First-principles data

LaRbSTe (space group R3m, rhombohedral) was studied in WC, where its orientationally averaged effective hole mass (harmonic average) equals 0.568 mₑ.